Calculated properties

crystal & symmetry & case & method & third-order anharmonic force in classically sampled thermal configurations as a percent of the harmonic force & four-phonon share of heat-carrying phonon scattering in per cent & percentage of κ$_{lat}$ carried by phonon coherences \\
\hline
Cu2ZnGeSe2S2 & Fmm2 & at 600 K & r²SCAN & 29 & 24 & 6 \\